First-principles data

[SOGGA] YZn2Ga in Amm2, orthorhombic: density of states within about 0.2 eV of the Fermi level = 0.346 states/eV per atom